Formula, Space group, Case, Method, Remark, Result, experiment
ZrTiNi2Si2, R3m, at the lattice parameters of ZrTiPt2Si2, r2SCAN meta-GGA, -, compression modulus 72 GPa, -
Rh4PdSi2, R-3m, -, r2SCAN meta-GGA, -, elastic modulus C33 176.0 GPa; elastic modulus C44 99.03 GPa; polycrystalline Poisson's ratio ν (Hill average) 0.389; polycrystalline longitudinal sound velocity 5.182 km/s; aggregate shear-wave velocity VS 2.206 km/s; Debye temperature derived from elastic moduli 307.1 K, -
Ti6CoPd, Pm-3, -, GGA-PBEsol, without LO-TO splitting, highest phonon wavenumber at q = 0 (without LO–TO splitting) 298 cm⁻¹, -
BSb, P4_2/mnm, -, HSE06 hybrid DFT, -, mass per unit volume 5.838 g/cm^3; average nearest-neighbor distance 2.245 Å; lattice parameter a 6.393 Å; c lattice constant 3.690 Å; avg. NN distance at the Sb site (4 neighbors) 2.269 Å, -
C4Se6, P2_1/c, under 2 GPa, rVV10, -, lattice parameter a 6.015 Å; lattice constant b 6.736 Å; c lattice constant 10.46 Å; mass per unit volume 4.260 g/cm^3; average nearest-neighbor distance 1.760 Å; d_min(C–first shell) 1.357 Å, -
Mo4W5, C2/m, -, SOGGA11, -, D(E) averaged from about 0.2 eV below to about 0.2 eV above EF 0.542 states/eV per atom, -
MnS, P4_2/mnm, at the lattice parameters of CdS, PBEsol+SOC, -, largest on-site spin moment 4.415 μ_B; largest absolute orbital contribution to an atom's magnetic moment 0.002 μ_B, "unstrained MnS (α, Fm-3m): ordered moment = 5 μB (for Mn, low temperature, neutron diffraction)"
Pb3Cu2Zn2P4, P-3m1, -, r2SCAN meta-GGA, -, formation energy -0.11 eV/atom, -
Y2Au2ZnHg2, P-1, P-1 order with 25% unlike pairs, GGA-PBEsol, -, mass per unit volume 11.73 g/cm^3; average nearest-neighbor distance 2.760 Å; lattice parameter a 5.400 Å; lattice constant b 7.536 Å; c lattice constant 8.232 Å, -
TeOI2, Pmmn, -, DFT-LDA, -, "calculated direct gap Eg,dir 1.360 eV", -
Al5GaN5As, P1, -1.2% biaxial strain in the (001) plane, r2SCAN meta-GGA, -, conduction-band effective mass 0.27 m_e, -
Ca2SnO4, Pbam, under biaxial strain of +1.5% in the (001) plane, HSE06 hybrid DFT, -, "calculated direct gap Eg,dir 4.505 eV; strain energy Es 4.528 meV/atom; mean biaxial stress (tension positive) 3.840 GPa", unstrained Ca2SnO4 (Pbam): band gap = 5.05 eV